First-principles data

| Crystal | Space group | Case | Method | E_strained − E_unstrained [meV atom⁻¹] | Average in-plane stress (tensile positive) [GPa] |
|---|---|---|---|---|---|
| Cd4Zn2S3Se3 | P3m1 | +1.5% biaxial strain in the (0001) plane, other dimensions held | Stillinger-Weber (force field) | 5.352 | 2.283 |
| GaAlO3 | R-3 | ε_biax = +1.6% in the (0001) plane, all other strains zero | PET-MAD-S 1.6+D3(BJ) (machine-learned potential) | 8.416 | 9.048 |